DFT results

crystal; case; functional; B-F distance (min.) [angstrom]; B–N distance [angstrom]
gaseous BF2(NH3)⁻; singlet, in loosely held pieces, anion of: amminedifluoroboron; ωB97X-D3(BJ); 1.389; 3.527